First-principles data

MgZr2As3Cl in P4/mmm was studied in LDA (VWN), where its calculated band gap equals 0.00 eV.

ordered InP0.75Sb0.25 in Amm2, no. 38 was studied in SevenNet-0 (machine-learned potential), where its elastic Debye temperature equals 206.1 K.

Within GGA-PBE, ZrTaCN in P3m1 is found to have a lattice constant a of 3.142 Å, a lattice constant c of 5.473 Å, a density of 10.58 g/cm³, a mean distance to the nearest neighbour of 2.243 Å, a shortest distance from Zr to its first shell of neighbours of 2.288 Å and a longest distance from Zr to its first shell of neighbours of 2.330 Å.

Within mBJ, InAlPAs in Pm, no. 6 (-1.5% uniaxial strain parallel to [010]) is found to have a calculated band gap of 1.69 eV.